Relaxed structures from a DFT study of interstitial Co in GaAlSb2 (P-4m2)

They can include metastable forms and reference structures, such as a clean host or a free molecule. Learned potentials proposed many of the starting structures, and made any amorphous part.

A periodic cell (Al12CoGa12Sb24, charge -1), relaxed in r2SCAN+rVV10:
49
Lattice="-4.3383 -8.6766 -6.1288 4.3383 -8.6766 6.1288 -8.6766 4.3383 6.1288" pbc="T T T"
Al -6.378 -6.551 -3.006
Al -2.301 -6.551 -2.982
Co -4.338 -7.814 -2.452
Sb -6.599 -8.776 -1.601
Sb -2.076 -8.77 -1.567
Sb -6.547 -4.334 -1.556
Sb -2.16 -13.078 -1.531
Sb -2.169 -4.351 -1.506
Ga -4.346 -8.58 -0.141
Ga -4.324 -13.03 0.014
Ga 0 -13.01 0.016
Ga -8.68 -8.674 0.021
Ga -8.687 -4.314 0.009
Ga -4.376 -4.335 -0.034
Ga 0.002 -4.283 0.011
Sb 0.017 -15.268 1.413
Sb -4.339 -10.771 1.412
Sb -0.003 -10.847 1.53
Sb -8.658 -6.506 1.511
Sb -4.353 -6.501 1.5
Sb -0.008 -6.47 1.531
Sb -4.376 -2.189 1.501
Sb 0.008 -2.112 1.537
Sb -8.781 -2.187 1.586
Al -6.47 -10.859 3.02
Al -2.212 -10.845 3.031
Al -10.822 -6.578 3.049
Al -2.197 -2.245 3.021
Al -6.499 -6.537 3.07
Al -2.195 -6.539 3.065
Al -6.547 -2.189 3.053
Sb -6.465 -13.049 4.534
Sb 2.14 -8.739 4.549
Sb -6.506 -8.711 4.602
Sb -2.172 -8.704 4.603
Sb -6.506 -4.36 4.599
Sb -2.148 -4.381 4.598
Sb -6.505 -0.026 4.599
Ga -4.341 -8.729 6.147
Ga 0.007 -8.678 6.13
Ga -4.327 -4.364 6.116
Ga -8.643 -4.306 6.173
Sb -4.306 -6.539 7.641
Sb -4.332 -2.192 7.642
Sb 0.112 -6.524 7.67
Al -6.492 -6.568 9.172
Al -2.1 -6.556 9.151
Al -6.504 -2.216 9.183
Ga -4.329 -4.379 12.139

A periodic cell (Al12CoGa12Sb24, charge -1), relaxed in r2SCAN+rVV10:
49
Lattice="-4.3383 -8.6766 -6.1288 4.3383 -8.6766 6.1288 -8.6766 4.3383 6.1288" pbc="T T T"
Al -6.513 -6.479 -3.074
Sb -2.214 -12.957 -1.571
Sb -2.158 -8.639 -1.552
Sb -6.521 -8.65 -1.537
Sb -6.531 -4.311 -1.541
Sb -2.158 -4.323 -1.547
Ga -4.362 -12.936 -0.017
Ga -8.669 -8.68 0.047
Ga -4.334 -8.649 -0.025
Ga -8.723 -4.275 -0.024
Ga -4.342 -4.291 -0.039
Sb -0.001 -2.082 1.435
Sb -0.012 -15.135 1.498
Sb -4.396 -10.794 1.533
Sb -0.023 -10.847 1.46
Sb -8.68 -6.463 1.492
Sb -4.323 -6.466 1.484
Sb 0.069 -6.475 1.509
Sb -8.681 -2.113 1.501
Sb -4.336 -2.117 1.476
Al -2.18 -10.832 3.025
Al -10.861 -6.452 3.022
Al -6.502 -6.486 3.022
Al -2.132 -6.502 3.01
Al -6.501 -2.159 3.035
Al -10.854 -2.136 3.044
Al -2.161 -2.12 3.013
Al -6.556 -10.816 3.102
Sb -6.482 -13.059 4.479
Sb 2.158 -8.733 4.466
Sb -2.149 -4.317 4.522
Sb -2.142 -8.664 4.561
Sb -6.498 -8.624 4.584
Sb -6.511 -4.333 4.553
Sb -6.479 -0.017 4.59
Ga -8.681 -12.924 6.049
Ga -8.707 -8.671 6.049
Ga -4.32 -4.347 6.046
Ga -4.317 -8.629 6.09
Ga 0.062 -8.619 6.072
Ga -8.661 -4.304 6.112
Ga -8.663 0.032 6.102
Sb -4.311 -6.482 7.614
Sb 0.022 -6.461 7.595
Sb -4.329 -2.243 7.622
Al -6.516 -6.553 9.099
Al -2.136 -6.559 9.139
Al -6.449 -2.15 9.224
Co -4.34 -3.006 10.138

A periodic cell (Al12CoGa12Sb24, atomic moments summing to 1.2 μB), relaxed in r2SCAN+rVV10 with forces of up to 0.17 eV/Å left:
49
Lattice="-4.3383 -8.6766 -6.1288 4.3383 -8.6766 6.1288 -8.6766 4.3383 6.1288" pbc="T T T"
Al -6.557 -6.477 -3.029
Sb -2.187 -13.02 -1.586
Sb -2.154 -8.664 -1.557
Sb -6.522 -8.668 -1.548
Sb -6.543 -4.299 -1.526
Sb -2.181 -4.301 -1.538
Ga -4.334 -8.643 -0.049
Ga -8.726 -4.296 -0.012
Ga -4.358 -4.319 -0.015
Sb 0.025 -10.906 1.435
Sb -4.277 -10.828 1.441
Sb 0.018 -2.103 1.444
Sb -8.686 -6.491 1.473
Sb -4.334 -6.497 1.498
Sb 0.018 -6.501 1.467
Sb -8.688 -2.148 1.511
Sb -4.33 -2.14 1.487
Sb -0.027 -15.172 1.607
Al -6.434 -10.858 2.941
Al -2.125 -10.848 3.012
Al -10.843 -6.484 3.02
Al -6.526 -6.518 3.018
Al -2.148 -6.497 3.02
Al -6.501 -2.16 3.031
Al -2.146 -2.134 3.01
Al -10.829 -2.135 3.08
Co -8.541 -10.993 4.206
Sb -6.519 -12.985 4.516
Sb -6.522 -8.725 4.524
Sb -2.164 -8.673 4.544
Sb 2.156 -8.656 4.542
Sb -2.152 -4.317 4.537
Sb -6.501 -4.343 4.553
Sb -6.517 0.011 4.557
Ga -8.686 -12.887 6.088
Ga -8.694 -8.808 6.06
Ga -4.35 -8.704 6.074
Ga -0.009 -8.639 6.105
Ga -8.663 -4.357 6.096
Ga -4.324 -4.34 6.071
Ga -0.005 -4.342 6.091
Ga -8.678 0.031 6.096
Ga -4.355 0.009 6.104
Sb -4.341 -6.516 7.569
Sb -0.008 -6.487 7.636
Sb -4.313 -2.178 7.606
Al -6.496 -6.502 9.13
Al -2.202 -6.505 9.141
Al -6.488 -2.157 9.138

A periodic cell (Al12CoGa12Sb24, charge +2, atomic moments summing to 2.5 μB), relaxed in r2SCAN+rVV10:
49
Lattice="-4.3383 -8.6766 -6.1288 4.3383 -8.6766 6.1288 -8.6766 4.3383 6.1288" pbc="T T T"
Al -2.22 -10.915 -3.029
Al -6.541 -6.502 -3.024
Al -2.158 -6.53 -3.022
Sb -6.524 -8.671 -1.487
Sb -2.207 -8.717 -1.493
Sb -6.538 -4.344 -1.484
Sb -2.198 -4.348 -1.489
Sb -2.107 -13.042 -1.353
Ga -8.683 -8.686 0.035
Ga -4.365 -8.677 0.037
Ga -0.014 -4.353 -0.011
Ga -4.37 -4.338 0.019
Ga -4.342 -13.026 0.086
Ga -8.689 -4.361 0.056
Sb -0.059 -6.579 1.503
Sb -4.374 -6.501 1.542
Sb -4.382 -2.176 1.544
Sb -0.074 -2.147 1.523
Sb -0.01 -15.211 1.605
Sb -0.008 -10.873 1.604
Sb -4.367 -10.838 1.561
Sb -8.725 -6.538 1.571
Sb -8.695 -2.182 1.552
Co 0.344 -4.389 2.959
Al -6.533 -10.865 3.093
Al -2.207 -10.857 3.104
Al -6.54 -6.519 3.081
Al -2.217 -6.519 3.083
Al 2.134 -6.497 3.08
Al -6.54 -2.162 3.085
Al -2.234 -2.141 3.086
Sb -6.487 -13.034 4.63
Sb -6.453 -8.688 4.612
Sb -2.162 -8.679 4.625
Sb 2.145 -8.675 4.632
Sb -6.489 -4.34 4.609
Sb -2.138 -4.331 4.612
Sb -6.51 -0.011 4.648
Ga -8.665 -12.933 6.085
Ga -8.667 -4.485 6.072
Ga -8.509 -8.704 6.228
Ga -4.311 -8.694 6.16
Ga -0.011 -8.687 6.157
Ga -4.353 -4.348 6.168
Sb -4.332 -6.522 7.67
Sb -0.021 -6.538 7.693
Sb -4.363 -2.171 7.686
Al -6.483 -6.511 9.221
Al -2.188 -6.525 9.226

A periodic cell (Al12CoGa12Sb24, charge +2, atomic moments summing to 2.4 μB), relaxed in r2SCAN+rVV10 with forces of up to 0.13 eV/Å left:
49
Lattice="-4.3383 -8.6766 -6.1288 4.3383 -8.6766 6.1288 -8.6766 4.3383 6.1288" pbc="T T T"
Al -2.191 -10.849 -3.027
Al -6.497 -6.552 -3.011
Al -2.205 -6.537 -3.027
Sb -2.192 -13.015 -1.497
Sb -6.544 -8.69 -1.464
Sb -2.194 -8.692 -1.488
Sb -2.2 -4.351 -1.5
Sb -6.446 -4.282 -1.5
Ga -4.366 -12.966 -0.008
Ga -0.041 -13.009 0.026
Ga -4.356 -8.678 0.026
Ga -0.031 -8.681 0.034
Ga -0.042 -4.363 0.033
Ga -8.728 -4.379 0.054
Ga -4.298 -4.393 0.111
Ga -0.099 -0.047 0.111
Sb -0.007 -10.844 1.546
Sb -8.723 -2.181 1.537
Sb -0.028 -15.168 1.553
Sb -4.357 -10.836 1.556
Sb -4.369 -6.555 1.596
Sb -8.707 -6.544 1.553
Sb -0.028 -6.519 1.554
Sb -4.373 -2.195 1.595
Sb -0.024 -2.214 1.58
Al -6.547 -10.808 3.047
Al 2.145 -10.857 3.102
Al -2.172 -10.799 3.06
Al -6.548 -6.513 3.107
Al -2.18 -6.493 3.099
Al 2.128 -6.503 3.097
Al -6.56 -2.202 3.097
Al -2.191 -2.17 3.109
Co -4.357 -14.043 3.858
Sb -6.643 -12.965 4.615
Sb -6.553 -8.685 4.64
Sb -2.207 -8.655 4.646
Sb 2.14 -8.672 4.639
Sb -6.548 -4.354 4.643
Sb -2.206 -4.335 4.641
Sb -6.552 -0.024 4.642
Ga -0.031 -8.777 6.144
Ga -4.382 -8.696 6.142
Ga -4.375 -4.34 6.149
Ga -4.387 -0.036 6.162
Sb -0.026 -6.489 7.627
Sb -4.378 -6.513 7.665
Sb -4.391 -2.191 7.682
Al -2.245 -6.549 9.234

A periodic cell (Al12CoGa12Sb24, charge +1, atomic moments summing to 1.9 μB), relaxed in r2SCAN+rVV10 with forces of up to 0.27 eV/Å left:
49
Lattice="-4.3383 -8.6766 -6.1288 4.3383 -8.6766 6.1288 -8.6766 4.3383 6.1288" pbc="T T T"
Al -2.18 -10.857 -3.059
Al -6.541 -6.547 -3.051
Al -2.208 -6.533 -3.053
Sb -2.179 -13.027 -1.524
Sb -6.515 -8.707 -1.501
Sb -2.183 -8.701 -1.517
Sb -6.517 -4.355 -1.525
Sb -2.184 -4.362 -1.527
Ga -0.03 -13.053 0.017
Ga -4.344 -8.681 0.027
Ga -0.01 -8.679 -0.005
Ga -8.72 -4.368 0.005
Ga -0.024 -4.365 0.013
Ga -4.34 -4.343 0.015
Ga -0.045 -0.017 0.037
Sb -0.032 -15.203 1.542
Sb 0.031 -10.863 1.495
Sb -8.685 -6.532 1.526
Sb -4.347 -6.515 1.527
Sb -0.011 -6.531 1.534
Sb -8.693 -2.189 1.536
Sb -0.004 -2.197 1.525
Sb -4.339 -10.874 1.555
Sb -4.326 -2.204 1.552
Al -2.113 -10.874 3.038
Al -6.533 -10.876 3.065
Al 2.172 -10.874 3.074
Al -6.505 -6.517 3.062
Al -2.186 -6.524 3.068
Al 2.151 -6.526 3.082
Al -6.499 -2.202 3.069
Al -2.153 -2.196 3.09
Sb -6.555 -13.043 4.6
Co -4.15 -10.907 4.606
Sb -6.535 -8.708 4.598
Sb -2.172 -8.717 4.608
Sb 2.155 -8.703 4.602
Sb -6.514 -4.362 4.61
Sb -2.161 -4.365 4.624
Sb -6.534 -0.037 4.61
Ga -4.365 -8.69 6.138
Ga -4.341 -4.35 6.131
Ga -4.361 -0.025 6.128
Ga 0.002 -8.739 6.156
Ga 0.006 -4.386 6.154
Sb -4.339 -6.522 7.649
Sb -0.009 -6.558 7.651
Sb -4.365 -2.186 7.655
Al -2.167 -6.557 9.192

A periodic cell (Al12CoGa12Sb24, charge +1, atomic moments summing to 1.8 μB), relaxed in r2SCAN+rVV10 with forces of up to 0.17 eV/Å left:
49
Lattice="-4.3383 -8.6766 -6.1288 4.3383 -8.6766 6.1288 -8.6766 4.3383 6.1288" pbc="T T T"
Al -6.478 -6.516 -3.05
Sb -2.138 -13.02 -1.536
Sb -6.498 -8.693 -1.523
Sb -2.159 -8.672 -1.536
Sb -6.492 -4.338 -1.528
Sb -2.151 -4.345 -1.528
Ga -4.264 -13.026 0.035
Ga -8.661 -8.689 0.003
Ga -4.324 -8.677 -0.012
Ga -0.011 -8.66 0.007
Ga -12.978 -4.349 0.022
Ga -8.651 -4.34 0.001
Ga -4.321 -4.341 -0.015
Ga 0.007 -4.348 0.012
Sb 0.014 -15.187 1.52
Sb -4.343 -10.836 1.512
Sb -0.003 -10.847 1.496
Sb -8.674 -6.513 1.513
Sb -4.337 -6.508 1.513
Sb -8.664 -2.167 1.527
Sb -4.338 -2.193 1.52
Sb 0.025 -2.186 1.526
Sb -0.008 -6.509 1.55
Al -2.179 -10.881 3.018
Al -6.512 -6.503 3.046
Al -2.168 -2.148 3.018
Al -6.5 -10.866 3.063
Al 2.11 -10.847 3.086
Al -10.828 -6.507 3.07
Al -2.189 -6.512 3.073
Al 2.17 -6.521 3.076
Al -10.84 -2.165 3.061
Al -6.497 -2.158 3.065
Sb -6.481 -13.012 4.617
Sb -6.51 -8.677 4.575
Sb -2.083 -8.745 4.619
Sb 2.215 -8.681 4.616
Sb -6.533 -4.336 4.585
Sb -2.097 -4.282 4.626
Sb -6.496 -0.019 4.623
Co -3.267 -6.516 5.385
Ga -8.661 -8.69 6.127
Ga -4.343 -8.719 6.095
Ga -4.359 -4.302 6.094
Ga 0.076 -8.688 6.17
Sb -4.328 -6.509 7.736
Sb 0.029 -6.519 7.673
Sb -4.336 -2.184 7.661
Al -2.117 -6.516 9.242

A periodic cell (Al12CoGa12Sb24, atomic moments summing to 1.1 μB), relaxed in r2SCAN+rVV10 with forces of up to 0.17 eV/Å left:
49
Lattice="-4.3383 -8.6766 -6.1288 4.3383 -8.6766 6.1288 -8.6766 4.3383 6.1288" pbc="T T T"
Al -6.543 -6.49 -3.075
Al -2.221 -6.496 -3.09
Al -2.152 -10.814 -3.034
Sb -2.245 -4.308 -1.577
Sb -2.201 -12.992 -1.512
Sb -6.496 -8.656 -1.537
Sb -2.163 -8.638 -1.522
Sb -6.522 -4.312 -1.549
Ga -0.063 -4.299 -0.09
Ga -0.033 -13.018 0.006
Ga -8.617 -8.658 0.043
Ga -4.336 -8.662 -0.002
Ga -8.645 -4.314 0.023
Ga -4.376 -4.324 -0.01
Sb -0.045 -15.218 1.489
Sb -4.372 -10.829 1.523
Sb -0.039 -10.826 1.494
Sb -8.674 -6.482 1.536
Sb -4.356 -6.489 1.51
Sb -0.019 -6.442 1.476
Sb -8.714 -2.124 1.508
Sb -4.388 -2.137 1.49
Sb -0.007 -2.165 1.592
Al -6.556 -10.824 3.047
Al 2.126 -10.803 3.039
Al -2.181 -6.466 3.037
Al 2.124 -6.452 3.048
Al -6.556 -2.128 3.042
Al -2.194 -10.813 3.053
Al -6.512 -6.479 3.072
Al -2.24 -2.142 3.05
Sb -6.482 -12.945 4.638
Sb -6.555 -8.658 4.589
Sb -2.216 -8.636 4.576
Sb 2.07 -8.632 4.567
Sb -6.523 -4.296 4.584
Sb -2.193 -4.307 4.583
Sb -6.436 -0.001 4.636
Co -7.638 2.19 5.368
Ga 4.246 -8.691 6.06
Ga -4.387 -8.642 6.098
Ga -0.073 -8.621 6.133
Ga -8.674 -4.301 6.127
Ga -4.36 -4.309 6.103
Ga -0.041 -4.321 6.138
Sb -4.38 -6.475 7.623
Sb -0.074 -6.475 7.686
Sb -4.373 -2.168 7.653
Al -2.263 -6.472 9.234

A periodic cell (Al12CoGa12Sb24, atomic moments summing to 1.1 μB), relaxed in r2SCAN+rVV10 with forces of up to 0.13 eV/Å left:
49
Lattice="-4.3383 -8.6766 -6.1288 4.3383 -8.6766 6.1288 -8.6766 4.3383 6.1288" pbc="T T T"
Al -6.423 -6.528 -3.027
Sb -2.137 -4.363 -1.573
Sb -2.13 -13.04 -1.539
Sb -6.466 -8.703 -1.504
Sb -2.127 -8.701 -1.523
Sb -6.493 -4.338 -1.536
Ga -4.317 -4.389 -0.053
Ga -4.295 -8.702 0.009
Ga -8.687 -4.388 -0.036
Ga -8.598 -8.709 0.077
Sb 0.039 -15.209 1.51
Sb -4.315 -10.876 1.523
Sb 0.018 -10.861 1.509
Sb -8.611 -6.509 1.534
Sb -4.291 -6.526 1.519
Sb 0.045 -6.531 1.509
Sb -8.684 -2.204 1.457
Sb 0.071 -2.195 1.514
Sb -4.237 -2.293 1.575
Co -5.27 -0.022 2.393
Al -10.809 -2.212 3.045
Al -6.506 -2.141 2.959
Al -6.477 -10.91 3.079
Al -2.146 -10.848 3.054
Al 2.17 -10.837 3.069
Al -10.782 -6.527 3.064
Al -6.453 -6.496 3.073
Al -2.124 -6.523 3.05
Al -2.066 -2.195 3.095
Sb -6.512 -13.114 4.561
Sb -6.504 -8.7 4.563
Sb -2.15 -8.684 4.609
Sb -2.154 -4.37 4.602
Sb -6.481 -4.295 4.556
Sb 2.137 -8.7 4.664
Sb -6.407 -0.031 4.663
Ga -8.647 -8.695 6.127
Ga -4.351 -8.692 6.098
Ga -8.622 -4.357 6.111
Ga -4.34 -4.336 6.107
Ga 0.021 -4.335 6.078
Ga -8.673 -0.024 6.115
Ga -8.656 4.311 6.123
Ga -0.039 -8.7 6.218
Sb -4.371 -6.514 7.607
Sb 0.082 -6.427 7.709
Sb -4.308 -2.224 7.686
Al -2.18 -6.593 9.093
Al -6.487 -2.212 9.217

A periodic cell (Al12CoGa12Sb24, charge -1), relaxed in r2SCAN+rVV10:
49
Lattice="-4.3383 -8.6766 -6.1288 4.3383 -8.6766 6.1288 -8.6766 4.3383 6.1288" pbc="T T T"
Al -6.498 -6.523 -3.092
Sb -2.204 -4.334 -1.561
Sb -2.154 -13.013 -1.499
Sb -6.475 -8.681 -1.534
Sb -2.13 -8.656 -1.509
Sb -6.492 -4.346 -1.549
Ga 0.009 -13.051 0.024
Ga -8.607 -8.684 0.04
Ga -4.313 -8.685 0.002
Ga -8.627 -4.328 0.025
Ga -4.346 -4.335 -0.011
Sb 0.009 -15.279 1.463
Sb -4.362 -10.855 1.535
Sb 0.011 -10.846 1.512
Sb -8.659 -6.503 1.531
Sb -4.329 -6.505 1.509
Sb 0.024 -6.431 1.466
Sb -4.381 -2.164 1.518
Sb -8.677 -2.132 1.511
Sb 0.049 -2.169 1.613
Al -2.167 -10.847 3.048
Al -2.143 -6.483 3.034
Al -10.86 -2.178 3.042
Al -2.189 -2.159 3.03
Al -6.543 -10.901 3.076
Al -10.792 -6.497 3.113
Al -6.493 -6.503 3.068
Al 2.154 -6.474 3.061
Al -6.545 -2.115 3.081
Sb -6.446 -13.031 4.643
Sb -6.539 -8.699 4.57
Sb -2.19 -8.666 4.568
Sb 2.077 -8.648 4.58
Sb -6.502 -4.316 4.581
Sb -2.169 -4.318 4.579
Sb -6.409 0.024 4.631
Co -7.732 2.162 5.258
Ga 4.269 -8.775 6.059
Ga -4.37 -8.666 6.08
Ga -8.643 -4.31 6.142
Ga -4.338 -4.344 6.103
Ga -0.008 -4.348 6.139
Ga -8.694 0.077 6.07
Ga -0.061 -8.646 6.154
Sb -4.357 -6.51 7.616
Sb -0.061 -6.494 7.698
Sb -4.347 -2.2 7.66
Al -6.491 -6.484 9.203
Al -2.25 -6.502 9.224

A periodic cell (Al12CoGa12Sb24, charge -1), relaxed in r2SCAN+rVV10:
49
Lattice="-4.3383 -8.6766 -6.1288 4.3383 -8.6766 6.1288 -8.6766 4.3383 6.1288" pbc="T T T"
Co -5.556 -8.739 -3.987
Al -6.562 -6.652 -3.143
Sb -6.524 -4.482 -1.579
Sb -2.169 -13.088 -1.511
Sb -6.4 -8.743 -1.521
Sb -2.142 -8.735 -1.503
Sb -2.164 -4.364 -1.518
Ga -0.02 -13.127 0.014
Ga -8.651 -4.409 0.008
Ga -4.371 -4.425 -0.037
Ga -0.014 -4.361 0.01
Ga -4.288 -8.748 0.059
Ga -0.027 -0.053 0.055
Sb -0.009 -10.931 1.515
Sb -8.631 -6.594 1.509
Sb -4.3 -6.554 1.541
Sb 0.021 -6.55 1.518
Sb -4.364 -2.255 1.477
Sb -8.667 -2.227 1.521
Sb 0.048 -15.21 1.63
Sb -4.335 -10.929 1.56
Sb 0.095 -2.256 1.598
Al -2.171 -2.163 2.971
Al -6.522 -10.915 3.089
Al -2.164 -10.936 3.087
Al 2.151 -10.882 3.061
Al -10.757 -6.573 3.112
Al -6.478 -6.569 3.069
Al -2.138 -6.532 3.081
Al -10.79 -2.212 3.119
Al -6.502 -2.234 3.058
Sb -2.168 -4.317 4.548
Sb -6.517 -8.736 4.613
Sb -2.171 -8.732 4.587
Sb 2.163 -8.719 4.612
Sb -6.49 -4.398 4.607
Sb -6.519 -0.062 4.592
Sb -6.538 -13.071 4.66
Ga -4.335 -8.735 6.124
Ga -0.003 -8.731 6.14
Ga -8.654 -4.4 6.15
Ga -4.304 -4.389 6.12
Ga -0.032 -4.37 6.104
Ga -4.303 -0.063 6.053
Sb -4.36 -6.565 7.644
Sb -0.076 -6.537 7.621
Sb -4.331 -2.21 7.63
Al -2.211 -6.548 9.212
Al -6.494 -2.221 9.186

A periodic cell (Al12CoGa12Sb24, charge -1, atomic moments summing to 1.5 μB), relaxed in r2SCAN+rVV10:
49
Lattice="-4.3383 -8.6766 -6.1288 4.3383 -8.6766 6.1288 -8.6766 4.3383 6.1288" pbc="T T T"
Al -6.518 -6.513 -3.083
Al -2.192 -6.512 -3.078
Al -2.151 -10.83 -3.025
Sb -2.181 -4.346 -1.56
Sb -2.153 -13.012 -1.524
Sb -6.498 -8.672 -1.524
Sb -2.131 -8.65 -1.515
Sb -6.501 -4.341 -1.545
Ga -4.327 -13.022 0.002
Ga -0.002 -13.028 0.023
Ga -8.641 -8.684 0.027
Ga -4.317 -8.678 -0.012
Ga -8.637 -4.318 0.014
Ga -4.334 -4.344 -0.023
Ga -0.033 -0.058 -0.036
Sb -0.009 -15.22 1.489
Sb -4.33 -10.843 1.506
Sb 0.016 -10.849 1.512
Sb -8.677 -6.503 1.523
Sb -4.335 -6.504 1.509
Sb 0.008 -6.468 1.488
Sb -4.358 -2.176 1.494
Sb -8.695 -2.145 1.508
Sb -0.024 -2.162 1.638
Al -6.508 -10.827 3.044
Al -2.158 -10.844 3.05
Al -2.158 -6.499 3.049
Al -6.531 -2.191 3.036
Al -6.504 -6.509 3.062
Al 2.153 -6.49 3.06
Al -2.227 -2.171 3.087
Sb -6.454 -12.956 4.604
Sb -6.532 -8.674 4.583
Sb -2.181 -8.672 4.583
Sb 2.128 -8.665 4.585
Sb -6.504 -4.344 4.582
Sb -2.17 -4.342 4.601
Sb -6.428 -0.047 4.575
Co -7.704 2.153 5.307
Ga -4.357 -8.661 6.095
Ga -0.026 -8.654 6.141
Ga -4.341 -4.336 6.111
Ga -8.681 0.053 6.091
Ga -8.646 -4.324 6.154
Sb -4.351 -6.495 7.619
Sb -0.05 -6.501 7.677
Sb -4.343 -2.181 7.656
Al -6.49 -6.498 9.199
Al -2.234 -6.494 9.235

A periodic cell (Al12CoGa12Sb24, charge +1, atomic moments summing to 1.8 μB), relaxed in r2SCAN+rVV10 with forces of up to 0.15 eV/Å left:
49
Lattice="-4.3383 -8.6766 -6.1288 4.3383 -8.6766 6.1288 -8.6766 4.3383 6.1288" pbc="T T T"
Al -6.524 -6.511 -3.062
Al -2.179 -6.522 -3.072
Sb -2.192 -4.331 -1.566
Sb -2.175 -13.024 -1.508
Sb -6.485 -8.675 -1.528
Sb -2.156 -8.67 -1.521
Sb -6.492 -4.333 -1.547
Ga -8.62 -8.683 0.031
Ga -4.322 -8.681 0.002
Ga -8.618 -4.333 0.023
Ga -4.341 -4.349 -0.012
Sb -0.014 -15.193 1.525
Sb -4.33 -10.849 1.515
Sb -0.014 -10.844 1.502
Sb -8.665 -6.507 1.527
Sb -4.342 -6.508 1.509
Sb -0.001 -6.495 1.523
Sb -4.358 -2.166 1.485
Sb -8.7 -2.149 1.506
Sb -0.001 -2.173 1.596
Al -6.522 -10.812 3.008
Al 2.146 -10.831 3.038
Al -6.533 -2.194 3.007
Al -2.168 -10.835 3.06
Al -10.806 -6.512 3.103
Al -6.497 -6.503 3.067
Al -2.181 -6.495 3.051
Al 2.163 -6.486 3.062
Al -2.242 -2.166 3.074
Sb -6.453 -12.946 4.615
Sb -6.514 -8.68 4.595
Sb -2.178 -8.662 4.582
Sb 2.128 -8.665 4.58
Sb -6.507 -4.326 4.594
Sb -2.164 -4.338 4.593
Sb -6.441 -0.061 4.609
Co -7.617 2.168 5.379
Ga -8.673 -8.684 6.125
Ga -4.341 -8.669 6.107
Ga -0.031 -8.656 6.129
Ga 4.304 -8.633 6.086
Ga -8.666 -4.326 6.124
Ga -4.333 -4.332 6.107
Ga -0.011 -4.339 6.137
Ga -8.702 -0.043 6.08
Sb -4.357 -6.499 7.631
Sb -4.357 -2.186 7.644
Sb -0.025 -6.505 7.671
Al -2.208 -6.499 9.193

A periodic cell (Al12CoGa12Sb24, atomic moments summing to 1.2 μB), relaxed in r2SCAN+rVV10 with forces of up to 0.18 eV/Å left:
49
Lattice="-4.3383 -8.6766 -6.1288 4.3383 -8.6766 6.1288 -8.6766 4.3383 6.1288" pbc="T T T"
Al -6.499 -6.518 -3.082
Al -2.154 -10.845 -3.03
Sb -6.495 -4.343 -1.55
Sb -2.188 -4.337 -1.554
Sb -2.163 -13.017 -1.515
Sb -6.485 -8.672 -1.525
Sb -2.146 -8.665 -1.523
Ga 0.002 -13.029 0.006
Ga -8.632 -8.681 0.021
Ga -4.316 -8.684 -0.001
Ga -8.644 -4.339 -0.001
Ga -4.341 -4.345 -0.014
Ga -0.023 -4.323 -0.019
Ga -0.036 -0.034 -0.01
Sb 0.011 -15.222 1.492
Sb -4.347 -10.849 1.524
Sb -0.013 -10.845 1.508
Sb -8.684 -6.504 1.519
Sb -4.333 -6.508 1.506
Sb 0.02 -6.475 1.497
Sb -8.695 -2.156 1.497
Sb -4.38 -2.17 1.501
Sb -0.031 -2.176 1.641
Al -6.537 -10.807 3.032
Al 2.153 -10.836 3.048
Al -2.159 -6.49 3.042
Al -6.55 -2.172 3.04
Al -2.176 -10.839 3.063
Al -6.501 -6.488 3.058
Al 2.167 -6.493 3.067
Al -10.852 -2.177 3.053
Al -2.249 -2.162 3.079
Sb -6.449 -12.954 4.577
Sb -6.522 -8.661 4.586
Sb -2.177 -8.661 4.579
Sb 2.128 -8.671 4.588
Sb -6.5 -4.324 4.594
Sb -2.171 -4.335 4.595
Sb -6.421 -0.02 4.579
Co -7.646 2.166 5.354
Ga -4.347 -8.668 6.102
Ga -0.028 -8.662 6.135
Ga -4.332 -4.355 6.122
Ga -8.66 -4.321 6.132
Ga -0.005 -4.345 6.135
Sb -4.346 -6.516 7.643
Sb -4.353 -2.186 7.641
Sb -0.013 -6.503 7.66
Al -2.179 -6.494 9.201

A periodic cell (Al12CoGa12Sb24, charge -1), relaxed in r2SCAN+rVV10 with forces of up to 0.10 eV/Å left:
49
Lattice="-4.3383 -8.6766 -6.1288 4.3383 -8.6766 6.1288 -8.6766 4.3383 6.1288" pbc="T T T"
Al -2.195 -10.825 -3.031
Al -6.513 -6.448 -3.019
Sb -2.191 -4.625 -1.683
Sb -2.172 -13.039 -1.541
Sb -6.508 -8.615 -1.48
Sb -6.521 -4.311 -1.459
Sb -2.188 -8.738 -1.408
Ga -4.24 -4.271 -0.052
Ga -0.117 -4.292 -0.08
Ga 0.013 -17.239 0.047
Ga -4.318 -12.964 0.021
Ga -0.025 -12.907 0.014
Ga -8.695 -8.616 0.029
Ga -4.361 -8.602 0.08
Ga -0.007 -8.594 0.079
Ga -8.689 -4.207 0.073
Co -10.853 -5.288 0.852
Sb -0.034 -15.062 1.547
Sb -0.032 -2.163 1.537
Sb -4.314 -2.128 1.535
Sb -4.334 -10.795 1.563
Sb 0.014 -10.779 1.578
Sb -8.66 -6.478 1.59
Sb -4.335 -6.411 1.558
Sb 0.011 -6.412 1.553
Sb -8.658 -2.033 1.583
Al -10.856 -3.403 2.244
Al -6.5 -10.755 3.103
Al -2.169 -10.825 3.117
Al 2.172 -6.563 3.104
Al -2.158 -6.463 3.094
Al -6.485 -6.405 3.123
Al -6.477 -2.114 3.093
Al -2.165 -2.09 3.112
Al 2.167 -10.983 3.161
Sb -6.49 -12.965 4.559
Sb 2.2 -8.756 4.617
Sb -6.504 -8.592 4.64
Sb -2.146 -8.633 4.634
Sb -2.16 -4.285 4.631
Sb -6.52 0.052 4.635
Sb -6.519 -4.257 4.664
Ga -4.321 -8.573 6.153
Ga 0.04 -8.634 6.153
Ga -4.327 -4.271 6.172
Sb 0.015 -6.461 7.67
Sb -4.357 -6.434 7.696
Sb -4.332 -2.108 7.687
Al -2.16 -6.489 9.193
